Simulation summary

When La8PTe4S3 (R-3m) is calculated with r2SCAN+rVV10, the Re(ε) at 633 nm is 0.43 and the ε″(633 nm) is 2.6.